[PET-OMat-S (machine-learned potential)] Ni2CrTaO6 (R3): average volume per atom = 10.7 Å3/atom
[HSE06+D3(BJ)] BTe (P-3m1), on the lattice of BSe: theoretical lowest direct bandgap = 3.068 eV
[LAK] WCrS6 (P4/nmm): magnetization M = 0.07 μ_B/atom
[r2SCAN meta-GGA] MgGa2SiAs4 (Ama2): ΔEf = -0.38 eV/atom